First-principles data

| compound | theory | initial-state Sc-S bond length for the ligand that is lost [Å] | total Wiberg-Mayer bond index to the leaving ligand | relaxed force constant of the breaking bond [N/m] | net Bader charge on the leaving group in the reactant [e] | electronic dissociation energy to unrelaxed fragments [kJ/mol] |
|---|---|---|---|---|---|---|
| the gas-phase reaction Sc(SH)3 → Sc(SH)2 + SH | PBE0-D3(BJ) | 2.382 | 0.99 | 173 | -0.63 | 397 |